r2SCAN+rVV10 run on short-circuited Ir(111)/Hf0.5Zr0.5O2(111)/Ir(111) capacitor with the film in the ferroelectric Pca2_1 phase, 6 cation planes thick, ordered alloy, fcc Ir strained to fit the film, abrupt single-domain model, polarization counted from cubic fluorite, with 1/2 O removed for each outermost cation at its top interface, polarized toward the top interface, planes counted from the interface that the polarization points away from (remark: not checked against measurements) finished: g(EF) for cation layer 1 = 0.050 per eV per cation, g(EF) for cation layer 2 = 0.0031 per eV per cation, g(EF) for cation layer 3 = 0.00017 per eV per cation, g(EF) for cation layer 4 = 0.00020 per eV per cation, g(EF) for cation layer 5 = 0.0047 per eV per cation, g(EF) for cation layer 6 = 0.098 per eV per cation